Calculated properties

Within HISS, an O vacancy near the interface of amorphous Al2O3 on ZnO(11-20) (3.9 Å into the ZnO from interface 2, at a site bonded to 4 Zn) (remark: one site in one model; the same calculation in HSE06 missed its lab check) is found to have a defect effective U parameter centered on charge state +1 of -0.49 eV.
Within r2SCAN, a near-interfacial V_O center in the Al2O3 (amorphous)/β-Ga2O3(-201) stack (interface 1, depth 3.7 Å into a-Al2O3, 3 aluminum neighbors) (remark: one site in one model; a lower structure may be missing; the same calculation in HSE06 missed its lab check) is found to have a defect effective U parameter centered on charge state +1 of -0.10 eV.
an N vacancy near the SiO2/GaN interface, polar faces of GaN (0.7 Å into GaN from interface 2, N-face GaN (000-1) / SiO2, mixed 3 Ga, 1 Si coordination) was studied in TASK (remark: one site in one model; the defect moves or rebonds away from this site; the same calculation in HSE06 missed its lab check), where its defect effective U parameter centered on charge state +1 equals 4.05 eV and its defect effective U parameter centered on charge state 0 equals -1.57 eV.
an O vacancy near the interface of orthorhombic HfO2(100) on amorphous SiO2 (0.7 Å into the orthorhombic HfO2 from interface 1, at a site bonded to 2 Hf) was studied in r2SCAN (remark: one site in one model; a lower state of another sort isn't counted; the same calculation in HSE06 missed its lab check), where its defect effective U parameter centered on charge state +1 equals 0.55 eV.
Within TASK, V_Ga near the interface of Si3N4 on the polar faces of Al0.25Ga0.75N (3.2 Å into the Al0.25Ga0.75N from interface 1, the metal face, (0001), of Al0.25Ga0.75N against Si3N4, site bonded to 4 N) (remark: one site in one model; the same calculation in HSE06 missed its lab check) is found to have a defect effective U parameter centered on charge state -1 of 0.33 eV and a defect effective U parameter centered on charge state -2 of 0.47 eV.
Within HISS, H_i in the interface region of Al2O3 on In-terminated InP(001) (1.5 Å into the InP from interface 2, the lower cation-terminated (001) face of InP against Al2O3, bonded to 1 P at charge +1, bonded to 2 In at charge -1) (remark: one site in one model; the same calculation in HSE06 missed its lab check) is found to have a defect effective U parameter centered on charge state 0 of -0.30 eV.
amorphous gallium zinc oxide (2:1 Ga:Zn) with one O replaced by N (mean over 6 substitution sites with 3 Ga nearest neighbours of the replaced O) was studied in HSE06 (remark: a learned potential made the glass; not checked against measurements, and a related check on crystals missed; a single hole may be bound too weakly), where its effective U parameter (correlation energy) equals -0.02 eV.
near-interfacial O_i defect in an a-HfO2/a-InGa3Zn2O8 stack (interface 2, depth 4.1 Å into a-HfO2, CN(Hf) = 2 and CN(O) = 1 for charge 0, CN(Hf) = 5 for charge -2) was studied in TASK (remark: one site in one model; not converged with the cell's size; its depth differs with its charge; the same calculation in HSE06 missed its lab check), where its defect effective U parameter centered on charge state -1 equals -0.95 eV.
Within HSE06, an N vacancy near the interface of amorphous Al2O3 on amorphous Si3N4 (4.1 Å into the amorphous Si3N4 from interface 2, at a site bonded to 2 Si) (remark: one site in one model; its rebonding leaves an atom further out short of a bond; not converged with the cell's size; this method missed its lab check) is found to have a defect effective U parameter centered on charge state +2 of -0.55 eV.
interstitial O near the HfO2/Ge(001) interface (1.1 Å into the Ge from interface 1, the upper (001) face of Ge against HfO2, bonded to 2 Ge at charge +2, bonded to 1 Ge + 1 Hf at charge -2) was studied in TASK (remark: one site in one model; includes a wider rearrangement of the stack; not converged with the cell's size; the same calculation in HSE06 missed its lab check), where its defect effective U parameter centered on charge state +1 equals -1.28 eV.
Within HSE06, near-interfacial In_i defect in an a-Al2O3/a-InGa3Zn2O8 stack (4.9 Å from interface 2 in a-Al2O3, bonded to 5 O for q = +3 and to 2 O for q = +1) (remark: one site in one model; includes a wider rearrangement of the stack; the defect moves or rebonds away from this site; this method missed its lab check) is found to have a defect effective U parameter centered on charge state +2 of -0.25 eV.
O_i near the o-Hf0.5Zr0.5O2(100)/a-Al2O3 interface (4.4 Å from interface 1 in a-Al2O3, bonded to 3 Al for q = 0 and to 3 Al for q = -2) was studied in HSE06 (remark: one site in one model; the defect moves or rebonds away from this site; not converged with the cell's size; a charge may be bound only by the small cell; its depth differs with its charge; this method missed its lab check), where its defect effective U parameter centered on charge state -1 equals -0.90 eV.
Within HSE06, a near-interface Ge vacancy in SiO2/Si0.75Ge0.25(110) (Si0.75Ge0.25 pseudomorphic to Si) (2.9 Å into Si0.75Ge0.25 from interface no. 1, site having 1 Ge and 3 Si atoms as bonding partners) (remark: one site in one model; not converged with the cell's size; this method missed its lab check) is found to have a defect effective U parameter centered on charge state -1 of 0.28 eV.
Within r2SCAN, interstitial oxygen near the interfaces of a HfO2/SiO2 bilayer dielectric on Si(001) (0.6 Å into Si, measured from interface 1, the upper (001) Si face in contact with SiO2, 2 Si bonds (q = 0), 2 Si bonds (q = -2)) (remark: one site in one model; its rebonding leaves an atom further out short of a bond; the defect moves or rebonds away from this site; not converged with the cell's size; its depth differs with its charge; the same calculation in HSE06 missed its lab check) is found to have a defect effective U parameter centered on charge state -1 of -2.13 eV.
near-interfacial O_i defect in an a-Al2O3/a-InGaZnO4 stack (4.4 Å from interface 1 in a-InGaZnO4, bonded to 2 O for q = +2 and to 2 Ga + 1 Zn for q = -2) was studied in TASK (remark: one site in one model; includes a wider rearrangement of the stack; the defect moves or rebonds away from this site; its depth differs with its charge; the same calculation in HSE06 missed its lab check), where its defect effective U parameter centered on charge state +1 equals -0.07 eV.
interstitial oxygen in amorphous indium gallium oxide (In:Ga = 2:1) (where the defect of charge 0 is a peroxide species, first O coordinated to Ga at 2.07 Å and In at 2.31 and 2.55 Å, second to In at 2.14 and 2.19 Å) was studied in HSE06 (remark: a learned potential made the glass; not checked against measurements, and a related check on crystals missed; a single hole may be bound too weakly; one site in one model), where its effective U parameter (correlation energy) equals -0.86 eV.
substitutional nitrogen (N_O) near the interface in an amorphous Al2O3-on-InGaZn4O7 stack, both layers amorphous (d = 6.4 Å from interface 1 into a-InGaZn4O7, first shell 1 Ga / 1 In / 2 Zn) was studied in HISS (remark: one site in one model; includes a wider rearrangement of the stack; the same calculation in HSE06 missed its lab check), where its defect effective U parameter centered on charge state +1 equals 0.63 eV and its defect effective U parameter centered on charge state 0 equals -1.13 eV.
the indium vacancy (V_In) close to the interface of arsenic-terminated In0.5Ga0.5As(001) with Al2O3 (2.3 Å toward the In0.5Ga0.5As interior from interface 2, at the lower, As-terminated (001) face of In0.5Ga0.5As against Al2O3, 4 As neighbour shell) was studied in TASK (remark: one site in one model; the defect moves or rebonds away from this site; the same calculation in HSE06 missed its lab check), where its defect effective U parameter centered on charge state 0 equals 0.16 eV.
Within r2SCAN, an In vacancy near the HfO2/InAs(001) interface with In termination (6.7 Å into the InAs from interface 2, the lower cation-terminated (001) face of InAs against HfO2, at a site bonded to 4 As) (remark: one site in one model; the defect moves or rebonds away from this site; the same calculation in HSE06 missed its lab check) is found to have a defect effective U parameter centered on charge state +2 of -0.84 eV and a defect effective U parameter centered on charge state +1 of 1.09 eV.
near-interfacial O_i defect in an a-HfO2/a-Al2O3 stack (0.9 Å from interface 2 in a-Al2O3, bonded to 2 O for q = +2 and to 2 Al + 2 Hf for q = -2) was studied in HISS (remark: one site in one model; includes a wider rearrangement of the stack; the defect moves or rebonds away from this site; not converged with the cell's size; its depth differs with its charge; the same calculation in HSE06 missed its lab check), where its defect effective U parameter centered on charge state 0 equals 1.73 eV.
Within r2SCAN, near-interfacial O_i defect in an a-La2O3/a-SiO2 stack (at a depth of 4.4 Å in amorphous La2O3 from interface 1, first shell of 2 La + 1 Si for defect charge +2 and 2 La + 1 Si for -2) (remark: one site in one model; includes a wider rearrangement of the stack; the defect moves or rebonds away from this site; its depth differs with its charge; the same calculation in HSE06 missed its lab check) is found to have a defect effective U parameter centered on charge state -1 of -1.23 eV.
N replacing O near the interface of a SiO2 overlayer on Si3N4 (interface 2, depth 0.3 Å into a-Si3N4, 2 silicon neighbors) was studied in r2SCAN (remark: one site in one model; the same calculation in HSE06 missed its lab check), where its defect effective U parameter centered on charge state 0 equals 1.26 eV.
the S_O substitutional defect near the interface of amorphous HfO2 on 1L MoS2 (interface 2, depth 5.5 Å into a-HfO2, 3 hafnium neighbors) was studied in r2SCAN+rVV10 (remark: one site in one model; not converged with the cell's size; its depth differs with its charge; the same calculation in HSE06 missed its lab check), where its defect effective U parameter centered on charge state +3 equals -0.47 eV, its defect effective U parameter centered on charge state +2 equals 1.28 eV and its defect effective U parameter centered on charge state +1 equals -0.88 eV.
Within HSE06, interstitial oxygen in amorphous indium zinc oxide (In:Zn = 5:1) (at the position where it settles into a peroxide moiety at charge 0, one O threefold coordinated by In at 2.19, 2.20 and 2.64 Å, the other twofold at 2.13 and 2.29 Å) (remark: a learned potential made the glass; not checked against measurements, and a related check on crystals missed; a single hole may be bound too weakly; one site in one model; includes a lasting rearrangement of the glass; a lower form of another sort isn't counted) is found to have an effective U parameter (correlation energy) of -0.86 eV.
Within TASK, interstitial H near the interface of Al2O3 on As-terminated GaAs(001) (1.0 Å into the GaAs from interface 2, the lower As-terminated (001) face of GaAs against Al2O3, bonded to 1 As at charge +1, bonded to 1 As at charge -1) (remark: one site in one model; the same calculation in HSE06 missed its lab check) is found to have a defect effective U parameter centered on charge state 0 of -0.46 eV.
Within HSE06, an As vacancy near the interface of pseudomorphic In0.5Al0.5As on In0.5Ga0.5As(001) (3.7 Å into the In0.5Ga0.5As from interface 1, at a site bonded to 2 Ga + 2 In) (remark: one site in one model; the defect moves or rebonds away from this site; not converged with the cell's size; this method missed its lab check) is found to have a defect effective U parameter centered on charge state -2 of -0.18 eV.
Within TASK, H_i near the m-ZrO2(001)/a-SiO2 interface (depth of 6.8 Å in amorphous SiO2 from interface 2, 1 O neighbor(s) in charge state +1, 1 Si neighbor(s) in charge state -1) (remark: one site in one model; its depth differs with its charge; the same calculation in HSE06 missed its lab check) is found to have a defect effective U parameter centered on charge state 0 of -1.00 eV.
Within HSE06, an Al vacancy near the pseudomorphic Al0.5Ga0.5N/GaN(0001) interface (1.0 Å inside Al0.5Ga0.5N, measured from interface 2 with the N-polar (000-1) face of GaN, bonded to 4 N) (remark: one site in one model; the defect moves or rebonds away from this site; not converged with the cell's size; this method missed its lab check) is found to have a defect effective U parameter centered on charge state +3 of 1.01 eV.
Within HISS, a Si vacancy defect near the (001) Si/Si4O5N2 interface (0.6 Å inside Si, measured from interface 2, 2 O + 2 Si bonded) (remark: one site in one model; a nearby site is lower; a lower state of another sort isn't counted; the defect moves or rebonds away from this site; includes a wider rearrangement of the stack; its rebonding leaves an atom further out short of a bond; the same calculation in HSE06 missed its lab check) is found to have a defect effective U parameter centered on charge state -1 of 0.07 eV.
Within HISS, a near-interface Ge vacancy in SiO2/Si0.5Ge0.5(001) (Si0.5Ge0.5 pseudomorphic to Si) (6.2 Å into Si0.5Ge0.5 from interface no. 2, site having 2 Ge and 2 Si atoms as bonding partners) (remark: one site in one model; not converged with the cell's size; the same calculation in HSE06 missed its lab check) is found to have a defect effective U parameter centered on charge state 0 of 0.43 eV and a defect effective U parameter centered on charge state -1 of 0.32 eV.
Within HSE06, interstitial O near the interface of SiO2 on the polar faces of Al0.25Ga0.75N (0.4 Å into the amorphous SiO2 from interface 2, the N face, (000-1), of Al0.25Ga0.75N against SiO2, bonded to 1 N + 1 Si at charge +1, bonded to 1 Al + 1 Ga + 1 Si at charge -2) (remark: one site in one model; includes a wider rearrangement of the stack; this method missed its lab check) is found to have a defect effective U parameter centered on charge state 0 of 2.81 eV.
Within TASK, a Ge vacancy near the interface of HfO2/SiO2 on Si0.75Ge0.25(001) strained to Si (1.7 Å into the Si0.75Ge0.25 from interface 4, the lower (001) face of Si0.75Ge0.25 against SiO2, at a site bonded to 4 Si) (remark: one site in one model; the defect moves or rebonds away from this site; includes a wider rearrangement of the stack; the same calculation in HSE06 missed its lab check) is found to have a defect effective U parameter centered on charge state 0 of 2.65 eV and a defect effective U parameter centered on charge state -1 of -0.32 eV.